Formula & Symmetry & Method & Remark & Theoretical band gap [eV] & experiment \\
\hline
CmP$_5$ & P2$_1$/m, no. 11 & HSE06 hybrid DFT & - & 0.60 & - \\
rock-salt ScN & Fm-3m & GW (G0W0 from r²SCAN) & - & 1.09 & band gap 0.9 eV \\
O$_4$SiZn$_2$-III & Pnma, no. 62 & GW (G0W0 from r²SCAN) & - & 5.81 & O4SiZn2 (willemite, R-3): band gap 5.4 eV \\
39H-CSi & - & HSE06 hybrid DFT & - & 2.80 & CSi (α, P63mc): band gap 3.1 eV (300 K) \\
Ca$_3$Ge$_4$Sr$_2$ & P2$_1$/c, no. 14 & HSE06 hybrid DFT & - & 0.00 & - \\
As$_2$MgPd$_8$ & Cm, no. 8 & r2SCAN meta-GGA & - & 0.00 & - \\
CuScSn$_2$ & Cmcm, no. 63 & r2SCAN meta-GGA & - & 0.00 & - \\
AuScTe2 & Amm2 & r²SCAN+rVV10 & - & 0.00 & - \\
RbUCl4 & C2/c & HSE06 hybrid DFT & - & 0.89 & - \\
CrNi$_4$Zn$_3$ & P4/mmm, no. 123 & r2SCAN meta-GGA & - & 0.00 & - \\
KUNb6Cl18 & R3 & r²SCAN+U & - & 0.93 & - \\
HoN$_2$Y & R-3m, no. 166 & HSE06 hybrid DFT & 4f levels left out & 1.00 & - \\
C$_6$H$_4$ClIO & P2$_1$/c, no. 14 & HSE06 hybrid DFT & - & 4.29 & - \\
CoInS$_3$Ta & P2$_1$/m, no. 11 & HSE06 hybrid DFT & - & 0.06 & - \\
Mg$_6$PdPt$_2$ & P-3m1, no. 164 & r2SCAN meta-GGA & - & 0.00 & - \\
Br$_3$Ca$_2$I & P-3m1, no. 164 & HSE06 hybrid DFT & - & 5.28 & - \\